When the (001) surface of ScPt7Si2 in I4/mmm is calculated with r²SCAN, the surface energy γ is 1.77 J/m^2.
When the (100) surface of Sc2TiO5 in Cmc21 is calculated with r²SCAN, the surface energy γ is 0.99 J/m^2.
When the Fe4AlGe(0001) surface in #156 is calculated with r²SCAN, the surface energy γ is 1.49 J/m^2.
We ran r²SCAN on the VFe3Si2(0001) surface in #164 and found that its surface energy γ is 1.82 J/m^2.